Calculated properties

DFT (r2SCAN) run on MgNbO3 (space group P-1) finished: shear elastic modulus = 86 GPa, E-modulus = 221 GPa
DFT (r2SCAN) run on Na2CdSiSe4 (space group Pc) finished: shear elastic modulus = 9 GPa, E-modulus = 24 GPa
r2SCAN+U run on Sm6WMo5O18 (space group P21) finished: shear elastic modulus = 70 GPa, E-modulus = 188 GPa
DFT (r2SCAN) run on AcNiGe (space group I4_1md) finished: shear elastic modulus = 34 GPa, E-modulus = 90 GPa
r2SCAN+rVV10 run on SrY2Ga2O5S2 (space group I4/mmm) finished: shear elastic modulus = 85 GPa, E-modulus = 213 GPa
DFT (r2SCAN) run on Na2InGaSe4 (space group P2/m) finished: shear elastic modulus = 21 GPa, E-modulus = 52 GPa
r2SCAN+rVV10 run on Sn4O5F6 (space group C2/m) finished: shear elastic modulus = 42 GPa, E-modulus = 103 GPa
DFT (r2SCAN) run on ScFeB2 (space group Pnma) finished: shear elastic modulus = 148 GPa, E-modulus = 349 GPa
r2SCAN+rVV10 run on Rb4Sr2ZrNbO7N (space group Pc) finished: shear elastic modulus = 41 GPa, E-modulus = 103 GPa
DFT (r2SCAN) run on YCu3V4O12 (space group Im-3) finished: shear elastic modulus = 115 GPa, E-modulus = 296 GPa
r2SCAN+rVV10 run on Cs2TiTe3 (space group Cmcm) finished: shear elastic modulus = 6 GPa, E-modulus = 17 GPa
DFT (r2SCAN) run on Cu4As7TeO24 (space group C2) finished: shear elastic modulus = 43 GPa, E-modulus = 117 GPa